Simulation summary

[rev-vdW-DF2] Al(C2H5)2(dmap) adsorbed on Al/Cu-terminated θ-CuAl2(101), dmap: 1-dimethylamino-2-propoxide: Al-O bond length within the adsorbate = 1.93 Å, C-O bond length within the adsorbate = 1.45 Å, longest C-N bond length within the adsorbate = 1.50 Å